First-principles data

bare Rh(111), surface Rh atom (bonded to 9 Rh, and to I of the adsorbate; level with the adsorbate-free surface's top heavy atom; one of 9 alike) beside reacted SiI4 (split into ISi (on Rh) and 3 × I (on Rh)), coverage 1.01 per nm²; r2SCAN on r2SCAN+rVV10 geometries (remark: other products may be lower); Bader charge of Rh (ground state) 0.00 e; Bader charge of Rh (with the core hole, counting its charge) -0.11 e; range of the initial-state Rh 3d5/2 shifts over the like atoms (highest less lowest) 0.06 eV